DFT results

We ran RPBE on diffusion of the interstitial N along the coincidence interface of tetragonal MoSi2(110) with Ti-terminated TiN(111) (matched at 4:9 surface cells, rotated by 0.1°, TiN strained by 0.9% and 0.6%) (remark: the same calculation in r2SCAN missed its lab check; an idealized interface) and found that its segregation energy of the defect from the MoSi₂ lattice interior (negative = trapped at the boundary) is -3.35 eV.
When diffusion of the Si self-interstitial along the coincidence interface of tetragonal MoSi2(110) with N-terminated WC-type TaN(0001) (matched at 4:9 surface cells, rotated by 0.1°, TaN strained by 2.8% and 2.5%) is calculated with r2SCAN (remark: this method missed its lab check; an idealized interface), the segregation energy of the defect from the MoSi₂ lattice interior (negative = trapped at the boundary) is -5.96 eV.
We ran rev-vdW-DF2 on diffusion of the Si vacancy along the coincidence interface of tetragonal MoSi2(110) with two sheets of graphene (matched at 4:13 surface cells, rotated by 13.9°, graphene strained by 2.1% and 1.8%) (remark: the same calculation in r2SCAN missed its lab check; an idealized interface) and found that its segregation energy of the defect from the MoSi₂ lattice interior (negative = trapped at the boundary) is -1.00 eV.